Computed values

PBEsol on r2SCAN geometries run on TiSi2 (space group Cmcm, #63), chromium dopant on a titanium site (Cr_Ti), Δμi ≤ 0 and vacancy E_f ≥ 0 as the only bounds on the rich limits, no limits from other compounds (remark: not checked against measurements) finished: solution energy of Cr under Ti-rich conditions, relative to bulk Cr = 2.03 eV, solution energy of Cr under Si-rich conditions, relative to bulk Cr = 0.01 eV
r2SCAN meta-GGA run on VSi2 (space group P6222, #180), oxygen trapped by the silicon vacancy, O coordinated by 1 Si and 2 V, vacancy formation energy included, O from H2O releasing H2, removed Si referenced to elemental Si (remark: not checked against measurements) finished: solution energy E_sol excluding zero-point energy = 2.89 eV, heat of solution with zero-point correction = 2.67 eV
r2SCAN+rVV10 on r2SCAN geometries run on Pd interstitial in a-HfO2, q = -1, midgap Fermi level, mean over the most stable site in each supercell (remark: not checked against measurements; a learned potential made the glass; an electronic state is unsure; the glass settled further in some cells) finished: solution energy referenced to bulk Pd = 2.92 eV, formation energy with μ_Pd set to the energy of an isolated Pd atom = -1.52 eV
PBEsol on r2SCAN geometries run on Zn interstitial in a-Y2O3, q = +1, midgap Fermi level, mean over the most stable site in each supercell (remark: not checked against measurements; a learned potential made the glass; the glass settled further in some cells) finished: solution energy referenced to bulk Zn = 0.06 eV, formation energy with μ_Zn set to the energy of an isolated Zn atom = -1.53 eV
r2SCAN+rVV10 on rescaled r2SCAN geometries run on WC (space group P-6m2, #187), bromine trapped by the carbon vacancy, Br with 6 W and 8 C neighbors, including C vacancy formation, chemical potentials from gaseous Br2 for Br and the pure element for C (remark: not checked against measurements) finished: solution energy E_sol excluding zero-point energy = 5.63 eV, solution energy E_sol with r²SCAN ZPE = 5.68 eV
r2SCAN meta-GGA run on Au (space group Fm-3m, #225), calcium at a substitutional site (Ca_Au) (remark: not checked against measurements) finished: solution energy of Ca relative to bulk Ca = -2.05 eV
PBEsol on r2SCAN geometries run on MoC (space group P-6m2, #187), zinc dopant on a molybdenum site (Zn_Mo), Δμi ≤ 0 and vacancy E_f ≥ 0 as the only bounds on the rich limits, no limits from other compounds (remark: not checked against measurements) finished: solution energy of Zn under Mo-rich conditions, relative to bulk Zn = 4.28 eV, solution energy of Zn under C-rich conditions, relative to bulk Zn = 3.83 eV
RPBE on r2SCAN geometries run on RuSi (space group Pm-3m, #221), tungsten dopant on a silicon site (W_Si) (remark: not checked against measurements; may not be converged with the cell's size) finished: heat of solution of tungsten (references: bulk W and bulk Si) = 2.73 eV
RPBE on r2SCAN geometries run on TiSi (space group Pnma, #62), osmium dopant on a silicon site (Os_Si), Δμi ≤ 0 and vacancy E_f ≥ 0 as the only bounds on the rich limits, no limits from other compounds (remark: not checked against measurements) finished: solution energy of Os under Ti-rich conditions, relative to bulk Os = 0.15 eV, solution energy of Os under Si-rich conditions, relative to bulk Os = 1.63 eV
RPBE on r2SCAN geometries run on ZrSi2 (space group Cmcm, #63), chromium dopant on a zirconium site (Cr_Zr) (remark: not checked against measurements; may not be converged with the cell's size) finished: heat of solution of chromium (references: bulk Cr and bulk Zr) = 2.74 eV
rev-vdW-DF2 on r2SCAN+rVV10 geometries run on amorphous SiO2 with one OH group per six Si atoms (Si36O75H6 model), one NO molecule, site of lowest insertion energy in one supercell, nearest atom of the unperturbed glass 3 Å from its center, tightest contact N–O 3.00 Å (remark: not checked against measurements; the glass is a bond-switching model; the search can miss sites where the gas takes an electron or reacts) finished: solution energy E_sol (gas-phase reference, negative = bound) = -0.32 eV
PBEsol on r2SCAN geometries run on NbC (space group Fm-3m), Pt on Nb's site (remark: not checked against measurements; the ideal crystal is unstable in this method) finished: heat of solution of platinum (references: bulk Pt and bulk Nb) = 5.02 eV